DFT results

An unsupported (01-12) film with a thickness of 1.48 nm, made of Pt2Al3 (space group P-3m1) (21 atomic layers thick, [2-1-10] transport direction, T = 300 K) was studied in PBEsol + non-self-consistent spin-orbit coupling on rescaled r2SCAN geometries (remark: not checked against measurements), where its ballistic conductance per width G/W at -0.2 eV relative to the Fermi level equals 9.67 G₀/nm, its ballistic conductance per width G/W at -0.1 eV relative to the Fermi level equals 10.0 G₀/nm, its ballistic conductance per width G/W at +0.1 eV relative to the Fermi level equals 7.82 G₀/nm and its ballistic conductance per width G/W at +0.2 eV relative to the Fermi level equals 7.28 G₀/nm.
C replacing O neighboring Ga replacing Hf in hafnium zirconate (HfZrO4) (space group Pc) (polar orthorhombic phase, Hf and Zr in alternate (001) planes, charge 0, spin 1/2, on the O site with 2 Hf and 1 Zr at a mean 2.11 Å, about C1 symmetry, nucleus: Ga with 3 O at 1.83 to 1.97 Å and 1 C at 1.90 Å, part of the defect, 1.9 Å from the atom with the most spin) was studied in HSE06 (remark: this charge is never the stable one; the isotropic part lacks core polarization), where its ⁶⁹Ga principal hyperfine coupling constant (smallest in magnitude) equals -212 MHz, its ⁶⁹Ga A-tensor eigenvalue of intermediate magnitude equals -233 MHz and its principal value of A(⁶⁹Ga) with the greatest magnitude equals -236 MHz.